First-principles data

CoV [Pm3̄m], +3% axial strain along [111] at fixed cross-section; DFT-PBEsol; computed electronic band gap 0.0 eV
Pd8AgAu [P2/m]; DFT-PBEsol; volume per atom 15 Å3/atom
Ti₃Fe₄Si [Im3̄m]; hybrid DFT (HSE06) (remark: doubtful: it includes the strain energy of another functional's geometry); ΔE_f -0.1 eV atom⁻¹
FeCu₂SiSe₄ [Pmn2₁]; MACE-MPA-0 (machine-learned potential) (remark: not the ground state); ΔE_f -0.3 eV atom⁻¹